When a single Sn adatom at a close-packed step of fcc Co(100) is calculated with transition-state theory on RPBE (remark: the same calculation in r2SCAN+rVV10 missed its lab check on barriers), the rate constant k(25 °C) per path for descent of the step by hopping is 63 s⁻¹, the rate constant k(100 °C) per path for descent of the step by hopping is 8100 s⁻¹, the rate constant k(250 °C) per path for descent of the step by hopping is 2e+06 s⁻¹ and the rate constant k(400 °C) per path for descent of the step by hopping is 4.4e+07 s⁻¹.
When a sulfur substitutional on oxygen (S_O) in monoclinic hafnium oxide in No. 14 (charge +2, at a 3-fold site of O, C1 symmetry) is calculated with PBEsol at r²SCAN's lattice, the bond length r(S–O) in the defect centre is 1.728 Å.
When V migration by the interstitial mechanism in TiN in Fm-3m is calculated with RPBE on r²SCAN geometries (remark: not checked against measurements), the migration barrier in all three dimensions is 0.32 eV and the dissolution energy of V at the rate-limiting saddle point (reference: bulk vanadium) is 7.92 eV.
We ran LDA on zinc blende GaN with Sr on 12.5% of the cation sites and Hf on 12.5% of the cation sites (stress-free, one quasi-random Ga36Sr6Hf6N48 cell) (remark: not checked against measurements; sensitive to the k-mesh or electronic state) and found that its relative energy (wurtzite phase = 0) is 35.4 meV per formula unit.
We ran ωB97M-V/SMD//B3LYP-D4 on the aqueous oxidation of the Si-B bond of Si(OH)3-BH3⁻ (a cluster model of boron-doped silicon) by H2O2 (3 further explicit waters, etchant at 1 mol/L, an alternative to the lowest path found, multistep oxidation) (remark: this method missed its lab check) and found that its effective activation Gibbs energy at 25 °C (maximum rise above the lowest preceding minimum, reactants included) is 150.2 kJ mol⁻¹.
When SiH3CH3* → SiH2CH3* + H* on NiSi(111) (Ni/Si-terminated) with 1.3 nm⁻² of preadsorbed N,N'-diisopropylacetamidinate (1.54 nm² cell, iPr-amd: N,N'-diisopropylacetamidinate) is calculated with harmonic transition-state theory on rev-vdW-DF2 (remark: this method missed its lab check on clean surfaces' barriers; an adsorbed state may be short-lived; only an estimate, as no saddle converged), the log10(k_f/s⁻¹) at 200 °C is 9.9, the log10(k_f/s⁻¹) at 300 °C is 10.2 and the log10(k_f/s⁻¹) at 400 °C is 10.4.
We ran RPBE on rescaled r²SCAN geometries on the substitutional-interstitial Mn-C pair (Mn on the Cu site) in copper dialuminide in No. 140 (θ phase structure, 96-site supercell) (remark: not checked against measurements; the functionals find different magnetic states; only an order of magnitude, with no vibrational entropy) and found that its common logarithm of the equilibrium pair formation constant at 100 °C (pairs over the product of unbound solutes, each normalised per host atom, at infinite dilution) is 5.6 and its common logarithm of the equilibrium pair formation constant at 400 °C (pairs over the product of unbound solutes, each normalised per host atom, at infinite dilution) is 3.6.
When the reaction Al(N(CH3)2)3* → Al(N(CH3)2)2* + N(CH3)2* on Al/Ni-terminated NiAl(110) precovered with 8.5 CO per nm² (1.64 nm² cell) is calculated with rev-vdW-DF2 (remark: this method missed its lab check on clean surfaces' barriers; the surface itself rearranges; it binds differently on the clean surface), the transition-state energy relative to that on the clean surface, both referenced to the gas phase is 2.11 eV.
When the band of the C-H stretch of CH bonded to two C and two W (mixed with the C-H stretch of CH bonded to two C and W; 2 modes per cell) at the reacting site after the step RuCp2 → Ru(C5H5)* + C5H5* on bare W(110) (1.1 nm² cell) is calculated with r²SCAN+rVV10 (remark: the product may have lower forms), the average length of the stretching bonds is 1.084 Å and the Cartesian interatomic force constant along the bond is 32.7 eV/Å².
We ran transition-state theory on PBEsol with r²SCAN+rVV10's prefactor on a Co monomer at a close-packed step on Ag(100) (remark: the same calculation in r2SCAN+rVV10 missed its lab check on barriers) and found that its jump rate per path parallel to the step at its foot, 25 °C is 13000 s⁻¹, its jump rate per path parallel to the step at its foot, 100 °C is 640000 s⁻¹, its jump rate per path parallel to the step at its foot, 250 °C is 5.7e+07 s⁻¹ and its jump rate per path parallel to the step at its foot, 400 °C is 6.8e+08 s⁻¹.
When an In atom (bonded to 6 O; 3.24 Å from the defect) at an O vacancy with one H 3.3 Å away (charge -1; as H on metal; the missing O was bonded to 2 In and 2 Zn; the metals nearest to the vacant site are In at 1.6 Å, Zn at 1.8 Å, Zn at 2.0 Å, Zn at 2.3 Å and Zn at 3.6 Å) in amorphous InGaZnO_x (In/Ga/Zn molar ratio 5/1/6) is calculated with LAK on r²SCAN geometries (remark: such values missed their lab check, which had only other elements; a learned potential made the glass; it may ionize in a larger cell; metals trap two of the electrons, and in HSE06 such forms are almost never as stable as charge +1), the ¹¹⁵In C_Q is -127 MHz.
We ran binary-encounter-Bethe (BEB) theory on G0W0 levels//ωB97X-D3(BJ) on gaseous Si(NMe2)2(OH) (name: bis(dimethylamido)(hydroxo)silicon) (remark: not checked against measurements) and found that its total EI cross section (8 eV) is 0.109 Å², its total EI cross section (10 eV) is 0.740 Å², its total EI cross section (12 eV) is 1.60 Å², its total EI cross section (15 eV) is 3.62 Å², its total EI cross section (20 eV) is 8.46 Å² and its total EI cross section (30 eV) is 15.6 Å².
We ran ωB97X-D3(BJ) on the gas-phase ligand exchange AlF3 + SnCl4 → AlClF2 + SnCl3F and found that its R_Al–F (reacting bond in reactant 1) is 1.64 Å, its Mayer bond order of the first reactant's reacting aluminum–fluorine bond is 1.15, its Hirshfeld stockholder charge of the first reactant's aluminum atom is 0.86 e, its Sn–Cl bond length (reacting bond, second reactant) is 2.28 Å, its Mayer's bond order for the reacting tin-chlorine bond in the second-listed reactant is 1.04 and its Hirshfeld atomic charge q(Sn) in the second reactant is 0.56 e.
We ran harmonic transition-state theory on optB88-vdW//rev-vdW-DF2 on the reaction Al(C2H5)I* → Al(C2H5)* + I* on Al-terminated D023-ZrAl3(110) (remark: the same calculation in rev-vdW-DF2 missed its lab check on barriers; no saddle was found on the path) and found that its base-10 logarithm of the per-site reverse rate constant in s⁻¹ at 300 °C and unit coverages is 12.1.
We ran HSE06 on a nitrogen–lanthanum defect pair (N_O–La_Zr) in HZO in No. 7 (an ordered alloy, in its lowest form at each charge) (remark: not checked against measurements) and found that its Ω_rel for q = +2 with E_F at the valence-band maximum is 18.2 Å3, its relaxation volume ΔV_rel of the +2 charge state, Fermi energy at the conduction band edge is 21.7 Å3, its strain derivative of the defect formation energy, dE_f/dε, for biaxial tension in the (001) plane, q = +2, E_F at the VBM is -389 meV/% and its first derivative of the defect formation energy with respect to tensile strain, [100] uniaxial stress, q = +2, Fermi level pinned at the top of the valence band is -83 meV/%.
When one impact of a neutral 50 eV Ar atom on amorphous SiO2 with 2.1 OSiMe3/nm² and 2.1 OH/nm² (incident along the normal, aimed at a point 0.1 Å from the highest Si atom, on a line that passes 1.55 Å from H 1.8 Å above the top and 1.67 Å from H 1.9 Å above the top, slab at 0 K, at the moment of the greatest force on the projectile) is calculated with r²SCAN (remark: not checked against measurements; one trajectory, not a mean; a learned potential made the glass), the potential energy relative to the slab at rest and the projectile at infinity is 26.32 eV.
We ran LAK on r²SCAN geometries on a Zn atom (bonded to 4 O; to 5 O without the defect; 2.45 Å from the defect) at an O vacancy holding one H (charge +1; as H on metal; the missing O was bonded to 1 Ga and 3 Zn; nearest metals Ga at 1.8 Å, Zn at 2.1 Å, Zn at 2.4 Å, Zn at 2.5 Å and In at 3.2 Å) in amorphous InGaZnO_x (In/Ga/Zn molar ratio 3/2/1) (remark: such values missed their lab check; a learned potential made the glass) and found that its nuclear quadrupole coupling constant C_Q of ⁶⁷Zn is 26.6 MHz.
We ran optB86b-vdW on a bilayer of PtSSe (Se-Pt-S from the bottom) on SnS2 sliding from AbC AbC to AbC BcA stacking (sites lettered from the bottom, anions in capitals, strained to a common lattice) (remark: not checked against measurements; sensitive to the choice of valence shells) and found that its interlayer binding energy (in AbC BcA stacking) is 21.45 meV/Å², its interlayer slip barrier from AbC BcA stacking is 22.53 meV per unit cell, its sliding barrier per area (out of AbC BcA stacking) is 1.956 meV/Å², its sliding activation energy out of AbC AbC stacking is 18.65 meV per unit cell and its peak interlayer shear stress (out of AbC BcA stacking) is 446 MPa.
When an isolated [0001] nanowire with a diameter of 0.63 nm, made of Al3Ir in No. 194 (16 atoms per repeat, as Al12Ir4, 300 K, current along the wire) is calculated with RPBE on rescaled r²SCAN geometries (remark: not checked against measurements; partly reconstructed from the ideal cut; gapped, so only thermal carriers conduct and the value is very unsure), the ballistic conductance G_b is 1.04 G₀, the ballistic conductance normalised to cross-sectional area is 0.249 ×10¹⁵ S/m², the per-area ballistic conductance ratio (G/A)/(G/A)_bulk is 0.661 and the CRTA conductivity divided by the bulk value at identical τ is 0.418.
We ran r²SCAN molecular dynamics on the recoil ejection of ZrBr3 from the surface of monoclinic ZrO2(-111), initially bare, with O replaced by 2 Br at 6.8 per nm² (kick along the outward normal to the group ZrBr3 as a whole, which has 3 Zr-Br bonds to the surface and whose Zr lies 2.12 Å below the highest atom, 1.33 nm² cell at 0 K, one trajectory after a recoil of 2.348 eV, the departing fragment being the kicked atoms with any ligands that hung on them, less any that have broken away) (remark: may be off, as the trajectory didn't conserve energy well) and found that its kinetic energy associated with the fragment's normal velocity at 545.03 fs is 0.26 eV and its kinetic energy associated with the fragment's normal velocity at 701.02 fs is 0.15 eV.
We ran PBE0-D3(BJ)//ωB97X-D3(BJ) on the gas-phase ion-pair formation e⁻ + Co(NH2)(iPr-amd) → Co(NH2)⁻ + iPr-amd⁺ (rearranged) + e⁻ (iPr-amd: N,N'-diisopropylacetamidinato) (remark: not checked against measurements) and found that its thermochemical reaction threshold ΔE(0 K) is 8.58 eV.
We ran r²SCAN on an O atom (bonded to 1 In and 3 Zn; 3.20 Å from the defect) at an O vacancy holding two H (charge +2; as one H on metal and a hydroxyl; the missing O was bonded to 3 In and 1 Zn; nearest metals Zn at 1.8 Å, In at 2.2 Å, In at 2.3 Å, In at 2.8 Å and In at 3.0 Å) in amorphous oxide of In and Zn in the atomic ratio 1:1 (remark: such values missed their lab check; a learned potential made the glass) and found that its ¹⁷O quadrupole coupling C_Q (eQV_zz/h) is -1.33 MHz and its asymmetry parameter η of the electric field gradient tensor is 0.21.
When an In atom (bonded to 6 O at 2.12 to 2.34 Å) in amorphous InGaZnO_x (In/Ga/Zn molar ratio 1/4/1) (defect-free, quenched sample 3) is calculated with r²SCAN (remark: such values missed their lab check, which had only other elements; a learned potential made the glass), the ¹¹⁵In C_Q is 177 MHz and the asymmetry parameter η of the electric field gradient tensor is 0.74.
When a C atom (in C12H33HfN4; bonded to 3 H and N; one of 4 alike) of reacted Hf(NEtMe)4 (turned into C12H33HfN4 (with H from the slab, on Ga and O)) on a-InGaZnO4 with OH coverage of 6.9 nm⁻² (coverage 0.43 per nm²) is calculated with PBEsol ΔSCF on r²SCAN+rVV10 geometries (remark: its lab check passed, but had no case like this; one small patch, and a learned potential made the glass; the surface is metastable, as it has a lower form; other products may be lower), the BE(C 1s) relative to E_vac of the surface prior to adsorption (single-line experimental calibration) is 290.02 eV.
When a ruthenium substitutional on niobium (Ru_Nb) in niobium trialuminide in No. 139 (rich limits set by the pure elements or spontaneous vacancies, ignoring other compounds) is calculated with r²SCAN (remark: not checked against measurements), the solution energy of Ru under Nb-rich conditions, relative to bulk Ru is 0.67 eV and the solution energy of Ru under Al-rich conditions, relative to bulk Ru is -1.25 eV.
When aluminum and niobium co-doped HfO2, antipolar orthorhombic phase (Pbca), at 6.25% and 6.25% of cation sites, respectively (clamped to the polar phase's (001) plane at -2% biaxial strain, in its own lowest orientation, one quasi-random Hf28Al2Nb2O64 cell) is calculated with r²SCAN+rVV10 (remark: not checked against measurements), the ΔE relative to the polar Pca2_1 film is -16.6 meV per formula unit.
When the product complex of the gas-phase silylation Ru(CH2CHCH2)2(cod) + SiH4 → Ru(CH2CHCH2)(SiH3)(cod) + CH3CHCH2 (singlet; cod: 1,5-cyclooctadiene) is calculated with PW6B95-D3(BJ)//ωB97X-D3(BJ) (remark: not checked against measurements), the 298 K enthalpy referenced to the isolated reactants is -35.1 kJ mol⁻¹.
We ran RPBE//rev-vdW-DF2 on CO2(ads) → CO(ads) + O(ads) on clean Si-terminated ZrSi2(021), axes c < a < b (remark: not checked against measurements) and found that its ΔE_r (each adsorbed species calculated separately) is -1.17 eV.
We ran r²SCAN+rVV10//rev-vdW-DF2 on HCl adsorbed on a silicon-terminated NbSi2(10-12) slab precovered with 5.2 chlorine atoms per nm² (1.53 nm² cell) (remark: the same calculation in rev-vdW-DF2 missed its lab check on clean surfaces) and found that its adsorption energy E_ads (negative = bound) is -0.33 eV and its ΔΔE_ads vs. clean surface (positive = weaker binding) is -0.11 eV.
When H2PO4⁻-mediated Si–N bond breaking in the Si(NH2)F2-N(SiH3)2 cluster model of silicon nitride in water (3 further explicit waters, etchant at 1 mol/L, associative path) is calculated with ωB97M-V/SMD//B3LYP-D4 (remark: this method missed its lab check; no saddle was found, so a constrained structure stands in for it), the electronic energy of TS1 (Si–O bond formation) relative to the isolated reactants is -30.3 kJ mol⁻¹.
We ran PBE0-D3(BJ)/SMD//B3LYP-D4 with 12 explicit outer waters on the reaction [Hf(C2O4)(H2O)6]²⁺ ⇌ [Hf(C2O4)(OH)(H2O)4]⁺ + H2O + H⁺ in aqueous solution (ligand, in any protonation state: oxalate) (remark: the same calculation in ωB97M-V/SMD missed its lab check; the method's mean absolute error on like measurements is 2.2 log units) and found that its −log K_a at 25 °C is -3.0.
We ran optB88-vdW on rev-vdW-DF2 geometries on an ordered monolayer of the thiol C11H24S (R-SH → RS* + H*, R = undecyl, H* on a surface anion) on clean rutile SnO2(110) slab (4.66 molecules per nm², 2 per cell) (remark: not checked against measurements; sensitive to the slab's thickness) and found that its reaction energy per molecule relative to the uncoated surface and gas-phase molecules (negative = favorable) is -2.47 eV.